According to DFT (PBEsol), ordered In0.5Al1.5O3 (Cm) ((100)-plane biaxial strain: -2.25%) has a maximum first-shell Al–neighbour separation r_max of 2.032 Å and a lattice strain Δd/d_0 of the (100) planes of 2.678 %. At the DFT (PBEsol) level, AlCo2IrTi2 (Amm2) ((100)-plane biaxial strain: +1.5%) shows a maximum first-shell Al–neighbour separation r_max of 2.795 Å and a lattice strain Δd/d_0 of the (100) planes of -1.693 %. At the DFT (PBEsol) level, Al5Ti3 (Pmmm) ((010)-plane biaxial strain: +2%) shows a maximum first-shell Al–neighbour separation r_max of 2.937 Å and a lattice strain Δd/d_0 of the (010) planes of -1.513 %. According to DFT (PBE), Al2NiCo (Pmm2) has a maximum first-shell Al–neighbour separation r_max of 2.792 Å. According to DFT (PBE), Al6GaPAs6 (Imm2) has a maximum first-shell Al–neighbour separation r_max of 2.478 Å. According to rev-vdW-DF2, Al2B2N3P (Pmm2) has a maximum first-shell Al–neighbour separation r_max of 1.950 Å. At the DFT (PBEsol) level, AlCoTa (Cmmm) (under 4.5 GPa) shows a maximum first-shell Al–neighbour separation r_max of 2.727 Å and a volume change of -2.249 %. At the DFT (PBEsol) level, ordered In0.25Ga0.25Al0.5As0.75Sb0.25 (P21) (under 3 GPa) shows a maximum first-shell Al–neighbour separation r_max of 2.596 Å and a volume change of -4.205 %. At the DFT (PBEsol) level, Al4NiPt2Co (Amm2) ((001)-plane biaxial strain: +3%) shows a maximum first-shell Al–neighbour separation r_max of 3.108 Å and a lattice strain Δd/d_0 of the (001) planes of -2.945 %. According to DFT (PBE), Al4Cu2NiPt (Pmmm) ((001)-plane biaxial strain: -2%) has a maximum first-shell Al–neighbour separation r_max of 3.255 Å and a lattice strain Δd/d_0 of the (001) planes of 2.979 %. According to DFT (PBEsol), AlGaO3 (Pmn21) ((001)-plane biaxial strain: +1%) has a maximum first-shell Al–neighbour separation r_max of 1.813 Å and a lattice strain Δd/d_0 of the (001) planes of -0.018 %. According to DFT (PBE), ordered AuGa0.5Al1.5 (Pmmm) has a maximum first-shell Al–neighbour separation r_max of 2.817 Å. According to DFT-LDA, InAl4As4Sb (Imm2) (-2.4% uniaxial strain along [100]) has a maximum first-shell Al–neighbour separation r_max of 2.607 Å and an average lateral strain of 0.641 %. According to r2SCAN meta-GGA, InGa3Al2N6 (Pm) (+1% uniaxial strain along [010]) has a maximum first-shell Al–neighbour separation r_max of 1.942 Å and an average lateral strain of -0.258 %. At the DFT (PBE) level, ordered Ga0.5Al0.5Sb (Cm) ((001)-plane biaxial strain: +2%) (remark: doubtful) shows a maximum first-shell Al–neighbour separation r_max of 2.885 Å. At the DFT-LDA level, Al5In2 (C2/m) ((100)-plane biaxial strain: +1%) shows a maximum first-shell Al–neighbour separation r_max of 3.241 Å and a lattice strain Δd/d_0 of the (100) planes of -0.925 %. At the DFT (PBE) level, Al3O4 (Imma) (under 6 GPa) shows a maximum first-shell Al–neighbour separation r_max of 2.003 Å and a volume change of -3.292 %. At the r2SCAN meta-GGA level, Al3Ni2Pt (Fmm2) (-2.4% [100] uniaxial strain) shows a maximum first-shell Al–neighbour separation r_max of 2.472 Å and an average lateral strain of 0.656 %. At the DFT (PBEsol) level, ordered Ga0.75Al0.25N (Amm2) (+2% [010] uniaxial strain) shows a maximum first-shell Al–neighbour separation r_max of 1.910 Å and an average lateral strain of -0.517 %. According to DFT (PBE), Al5Cu2Ni2Ir (Cm) ((001)-plane biaxial strain: -1%) has a maximum first-shell Al–neighbour separation r_max of 3.103 Å and a lattice strain Δd/d_0 of the (001) planes of 0.699 %. At the r2SCAN meta-GGA level, Al3Cu3Ru4 (C2/m) ((001)-plane biaxial strain: -1.5%) shows a maximum first-shell Al–neighbour separation r_max of 3.167 Å and a lattice strain Δd/d_0 of the (001) planes of 2.143 %. According to DFT (PBE), AlInCdO4 (R3m) (+2% [0001] uniaxial strain) (remark: doubtful) has a maximum first-shell Al–neighbour separation r_max of 1.935 Å. At the DFT (PBE) level, ordered In0.25Ga0.5Al0.25Sb (Cm) (+1% [100] uniaxial strain) shows a maximum first-shell Al–neighbour separation r_max of 2.728 Å and an average lateral strain of -0.204 %. At the r2SCAN meta-GGA level, Zn6GaAl3O12 (Cm) (-1% biaxial strain in the (001) plane) shows a maximum first-shell Al–neighbour separation r_max of 2.051 Å and a lattice strain Δd/d_0 of the (001) planes of 1.210 %.